Compound & System & Method & Remark & Result \\
\hline
α-cristobalite SiO2(101) surface with a single-silanol density of 4.9 nm⁻² & reaction O-Mo(NtBu)2(NMe2)* + H → O-Mo(NtBu)2* + HNMe2 (ligand's removal by a hydrogen atom; following O-H* + Mo(NtBu)2(NMe2)2 → O-Mo(NtBu)2(NMe2)* + HNMe2; the grafted Mo is bonded to one O of the surface), A = 1.63 nm² per surface cell & rev-vdW-DF2//r2SCAN+rVV10 & not checked against measurements; the surface has already gained unpaired spins & activation barrier from the adsorbed state 0.25 eV \\
a-Si3N4 surface bearing 4.3 NH2 groups and 4.3 NH groups per nm² & reaction [C4H8O]* + Mo(PhEt)2 → [C4H8O]Mo(PhEt)* + PhEt (Mo(PhEt)2 = bis(ethylbenzene)molybdenum) at a full inhibitor layer of butanal (bound by butanal → C4H8O*; 0.9 per nm²), A = 1.16 nm² per cell & ωB97M-V//r2SCAN+rVV10 & not checked against measurements; crowded by its periodic images; from a constrained structure, not a true saddle; its edge-sharing tetrahedra may be unusually reactive; one patch of a glass that a learned potential made; the slab has a lower form & Ea from the adsorbed state 2.43 eV \\